MnTlGeCl6 (space group P312, #149)
functional: r2SCAN+U+rVV10
formation energy: -1.1 eV/atom

Sn2GeI6 (space group P-31m, #162)
functional: r2SCAN+rVV10
formation energy: -0.4 eV/atom

LaHf2Fe9 (space group R-3m)
functional: r²SCAN
formation energy: -0.1 eV/atom

Pa6P2Te3S (space group C2/m, #12)
functional: r2SCAN+rVV10
formation energy: -1.2 eV/atom

NpInCsSe3 (space group P2_1/m, #11)
functional: r2SCAN+rVV10
formation energy: -1.4 eV/atom

SnPuK2Te4 (space group P2/m, #10)
functional: r2SCAN+rVV10
formation energy: -1.0 eV/atom

IrCs2Br6 (space group Fm-3m, #225)
functional: r2SCAN+rVV10
formation energy: -1.2 eV/atom

Ru4VTi3 (space group Pmmm, #47)
functional: r²SCAN
formation energy: -0.7 eV/atom

Ca2BaF7 (space group C2/m, #12)
functional: r²SCAN
formation energy: -3.8 eV/atom

Li3AgPu2S6 (space group C2/m)
functional: r²SCAN
formation energy: -1.5 eV/atom

Ga9Co2Sr (space group P6/mmm, #191)
functional: r²SCAN
formation energy: -0.3 eV/atom

Rb3CdZn2F9 (space group P-3m1)
functional: r²SCAN
formation energy: -2.8 eV/atom

In4SnTe3 (space group I4/mcm)
functional: r2SCAN+rVV10
formation energy: -0.2 eV/atom

C12H9BrN2 (space group P-1, #2)
functional: r2SCAN+rVV10
formation energy: 0.0 eV/atom

C15H19NO (space group P-1)
functional: r2SCAN+rVV10
formation energy: -0.1 eV/atom

Pa2CaS6 (space group P-31m, #162)
functional: r2SCAN+rVV10
formation energy: -1.9 eV/atom